Computed values

Q: What does r2SCAN give for tetragonal ZrRh$_4$Sn$_6$ [I$\bar{4}$2m]?
A: The ⟨V$_{Bader}$⟩(Zr) is 17.3 Å3, the ⟨V$_{Bader}$⟩(Rh) is 20.1 Å3 and the ⟨V$_{Bader}$⟩(Sn) is 21.7 Å3.

Q: What does r²SCAN+rVV10 give for NaCdAlCl6 [P312]?
A: The ⟨V$_{Bader}$⟩(Na) is 9.5 Å3, the ⟨V$_{Bader}$⟩(Cd) is 15.7 Å3, the ⟨V$_{Bader}$⟩(Al) is 4.2 Å3 and the ⟨V$_{Bader}$⟩(Cl) is 30.1 Å3.

Q: What does r2SCAN give for SrNiIn [C2/m]?
A: The ⟨V$_{Bader}$⟩(Sr) is 21.0 Å3, the ⟨V$_{Bader}$⟩(Ni) is 20.6 Å3 and the ⟨V$_{Bader}$⟩(In) is 33.1 Å3.

Q: What does r²SCAN+rVV10 give for triclinic C$_{26}$H$_{24}$CoN$_{10}$O$_4$S$_4$ [P$\bar{1}$]?
A: The ⟨V$_{Bader}$⟩(Co) is 9.0 Å3, the ⟨V$_{Bader}$⟩(C) is 10.0 Å3, the ⟨V$_{Bader}$⟩(O) is 18.0 Å3, the ⟨V$_{Bader}$⟩(N) is 15.1 Å3, the ⟨V$_{Bader}$⟩(H) is 4.8 Å3 and the ⟨V$_{Bader}$⟩(S) is 26.3 Å3.